DFT results

| formula | symmetry | method | formation enthalpy [eV atom⁻¹] |
|---|---|---|---|
| La-Co-In compound La8CoIn3 | P63mc | r2SCAN meta-GGA | -0.41 |
| CoSc6I10 | P-1 | r²SCAN+rVV10 | -1.23 |
| thallium lanthanum oxide (TlLaO) | P4/nmm | r2SCAN meta-GGA | -2.26 |
| Ru-Ti-Al compound Ru2TiAl | P4/mmm | r2SCAN meta-GGA | -0.83 |
| C15H13N5O | P-1 | r²SCAN+rVV10 | 0.18 |
| Sc-Rh-Pd compound Sc6RhPd2 | Immm | r2SCAN meta-GGA | -0.62 |
| TbNpPo4 | Imm2 | r²SCAN+rVV10 | -1.02 |
| potassium dysprosium holmium sulfide (K3Dy2HoS6) | C2/m | r²SCAN+rVV10 | -2.21 |
| lithium manganese iodide (LiMn5I12) | C2/m | r²SCAN+U+rVV10 | -0.84 |
| V-Cr-Ga compound V6CrGa | Pm-3 | r2SCAN meta-GGA | -0.11 |
| Cs2Cu2GeBr6 | C2/m | r²SCAN+rVV10 | -1.03 |
| cadmium manganese oxide (CdMnO3) | R-3 | r²SCAN+U | -1.68 |
| Ca-Pd-Sn compound Ca2Pd9Sn3 | Cmcm | r2SCAN meta-GGA | -0.66 |
| Mg3In3Sn2 | Pmmm | r2SCAN meta-GGA | -0.07 |
| scandium hafnium zirconium nitride (ScHf3Zr2N6) | C2/m | r2SCAN meta-GGA | -1.99 |
| Cs2ZnGeCl6 | Fm-3m | r²SCAN+rVV10 | -1.70 |
| Y-Sc-Mg compound YScMg6 | P4/mmm | r2SCAN meta-GGA | -0.06 |
| larsenite (PbZnSiO4) | - | r2SCAN meta-GGA | -2.17 |
| InGa5Sn4 | P4/mmm | r2SCAN meta-GGA | 0.20 |
| Y-Sc-Cu compound Y2ScCu3 | P4/mmm | r2SCAN meta-GGA | -0.23 |
| Li8Cu5O10 | Cm | r2SCAN meta-GGA | -1.43 |
| CsAcMo2O7 | P4/mmm | r²SCAN+U | -2.56 |
| copper zinc iodide (CuZnI3) | P-1 | r²SCAN+rVV10 | -0.42 |
| zirconium titanium nickel antimonide (Zr3Ti3NiSb2) | P-62m | r2SCAN meta-GGA | -0.61 |